Computed values

formula & symmetry & theory & formation energy [eV per atom] \\
\hline
monoclinic LiCaNpN$_3$ & P2$_1$/m & DFT (r2SCAN) & -1.18 \\
monoclinic CoGaTeO$_6$ & C2/c & r2SCAN+U & -1.37 \\
TbCu4Ag & F-43m & DFT (r2SCAN) & -0.24 \\
monoclinic CeZrF$_7$ & P2$_1$ & r2SCAN+U & -4.22 \\
PtRu2(NH3)10Cl10 & C2/m & r2SCAN+rVV10 & -0.61 \\
tetragonal Ni$_4$PdAlP & P4/mmm & DFT (r2SCAN) & -0.57 \\
orthorhombic Y$_3$Zn$_9$Si$_2$ & Immm & DFT (r2SCAN) & -0.38 \\
orthorhombic Ca$_3$AlP$_3$ & Pnma & DFT (r2SCAN) & -1.28 \\
orthorhombic KCu$_2$TaSe$_4$ & Ama2 & r2SCAN+rVV10 & -0.83 \\
Rb3Ba2PaTe6 & C2/m & r2SCAN+rVV10 & -1.54 \\
monoclinic FeSeBr$_7$ & Pc & r2SCAN+U+rVV10 & -0.36 \\
monoclinic La$_3$Al$_2$VO$_9$ & C2/m & r2SCAN+U & -3.54 \\